{"formula": "MoW5Ru2C2N2", "sg": "C2", "xc": "PBEsol", "longitudinal speed of sound in a polycrystal [km/s]": 5.841, "transverse speed of sound in a polycrystal [km/s]": 2.970, "elastic Debye temperature [K]": 434.7}
{"formula": "NaGaSTe", "sg": "Cc", "case": "on the lattice of AgGaSTe", "xc": "RS-DDH", "computed smallest direct gap [eV]": 2.922}
{"formula": "MgCl2", "sg": "P63mc, No. 186", "xc": "rev-vdW-DF2", "remark": "without LO-TO splitting", "highest zone-center phonon [cm-1]": 392}
{"formula": "YbNi2Si2", "sg": "I4/mmm", "case": "-0.75% biaxial strain in the (100) plane", "xc": "MACE-MPA-0 (machine-learned potential)", "energy relative to the unstrained cell [meV/atom]": 1.178, "mean in-plane stress, positive in tension [GPa]": -1.678}
{"formula": "YCuSnSe2S", "sg": "Cc", "xc": "HSE06", "computed band gap [eV]": 1.99}
{"formula": "ScHfZr2N", "sg": "P4/mmm, No. 123", "xc": "mBEEF", "formation energy [eV/atom]": -0.74}
{"formula": "Pb4CGe3", "sg": "P-4m2", "case": "+3% biaxial strain in the (001) plane, other dimensions held", "xc": "MACE-MPA-0 (machine-learned potential)", "remark": "without LO-TO splitting", "highest zone-center phonon [cm-1]": 318}
{"formula": "SiH3Cl", "sg": "Pmn21", "xc": "r2SCAN", "computed smallest direct gap [eV]": 5.790}
{"formula": "SrNiRuGe2", "sg": "I-4m2", "xc": "r2SCAN", "density of states within about 0.2 eV of the Fermi level [states/eV per atom]": 0.324, "Drude plasma energy (mean over directions) [eV]": 3.705, "Drude plasma energy (in the basal plane) [eV]": 3.388, "Drude plasma energy (along c) [eV]": 4.269, "resistivity times mean free path, ρλ (mean over directions) [10⁻¹⁶ Ω m²]": 20.80, "resistivity times mean free path, ρλ (in the basal plane) [10⁻¹⁶ Ω m²]": 22.72}
{"formula": "LiY2AuO2Te2", "sg": "P-4m2", "xc": "PBEsol", "remark": "without LO-TO splitting", "highest zone-center phonon [cm-1]": 470}
{"formula": "LaThN2I", "sg": "P21/m, No. 11", "case": "pressure: 3 GPa", "xc": "HSE06", "remark": "without LO-TO splitting", "highest zone-center phonon [cm-1]": 626}
{"formula": "PbO2", "sg": "I41/amd, No. 141", "case": "(100) biaxial strain, ε = +1.5%", "xc": "r2SCAN", "lowest optical phonon at the zone centre (negative if imaginary) [cm⁻¹]": 88.09}
{"formula": "Ta2Co3Ni", "sg": "R-3m, No. 166", "xc": "PBEsol", "formation energy [eV/atom]": -0.26}
{"formula": "Mn2FeNi", "sg": "Pmm2", "case": "at 6 GPa", "xc": "HSE06", "remark": "without LO-TO splitting", "highest zone-center phonon [cm-1]": 344}
{"formula": "HfZrSe2Te2", "sg": "Cm, No. 8", "case": "(100) biaxial strain, ε = -3%", "xc": "HSE06+D3(BJ)", "volume [Å³/atom]": 24.8}
{"formula": "Ti6C", "sg": "P-31m, No. 162", "xc": "PET-OMAD-S (machine-learned potential)", "lowest optical phonon at the zone centre (negative if imaginary) [cm⁻¹]": 149.6}
{"formula": "MgZr3C", "sg": "Pm-3m, No. 221", "xc": "PBEsol", "volume [Å³/atom]": 18.9}
{"formula": "AgZrZnSn", "sg": "Pmmm, No. 47", "xc": "PBEsol", "Poisson's ratio (Hill average)": 0.284, "longitudinal speed of sound in a polycrystal [km/s]": 4.628, "transverse speed of sound in a polycrystal [km/s]": 2.543, "elastic Debye temperature [K]": 318.8}
{"formula": "TiMo3S5Te3", "sg": "P3m1, No. 156", "xc": "rVV10", "formation energy [eV/atom]": -0.71}
{"formula": "PbI2", "sg": "Pnma, No. 62", "experimental value": "PbI2 (P-3m1): band gap 2.3 eV", "xc": "LDA", "computed smallest direct gap [eV]": 2.318}
{"formula": "Hf2ZrN", "sg": "Cmmm", "case": "+1.2% uniaxial strain along [010]", "xc": "HSE06", "lowest optical phonon at the zone centre (negative if imaginary) [cm⁻¹]": 108.0}
{"formula": "CaAuBi", "sg": "P63mc, No. 186", "xc": "SevenNet-l3i5 (machine-learned potential)", "remark": "without LO-TO splitting", "highest zone-center phonon [cm-1]": 132}
{"formula": "WMoAgAl9", "sg": "P312, No. 149", "xc": "PBEsol", "lowest optical phonon at the zone centre (negative if imaginary) [cm⁻¹]": 92.27}
{"formula": "YNi2Zn3", "sg": "P6/mmm, No. 191", "xc": "PBEsol", "formation energy [eV/atom]": -0.41}
{"formula": "MgNi2O3", "sg": "C2/m, No. 12", "xc": "rigid-ion Morse (force field)", "bulk modulus [GPa]": 184}
{"formula": "Sr3P2", "sg": "C2/m, No. 12", "xc": "r2SCAN", "highest zone-centre vibration of the computed cell [cm⁻¹]": 289.7}
{"formula": "MgCdSe2", "sg": "P1", "xc": "PET-MAD-S 1.6 (machine-learned potential)", "volume [Å³/atom]": 26.9}
{"formula": "Ba2HFCl2", "sg": "P-4m2, No. 115", "xc": "WC", "computed smallest direct gap [eV]": 3.815}
{"formula": "CaCu2P2", "sg": "P-3m1, No. 164", "xc": "r2SCAN", "formation energy [eV/atom]": -0.57}
{"formula": "L12 TiPd3", "case": "+3% [111] uniaxial strain, lateral dimensions fixed", "xc": "LAK", "energy relative to the unstrained cell [meV/atom]": 11.76, "uniaxial stress, positive in tension [GPa]": 7.696}
{"formula": "Nb2PtS4Se2", "sg": "P3m1, No. 156", "xc": "r2SCAN+rVV10", "volume [Å³/atom]": 20.4}
{"formula": "Nb6Cr", "sg": "C2/m, No. 12", "xc": "r2SCAN+rVV10", "volume [Å³/atom]": 17.0}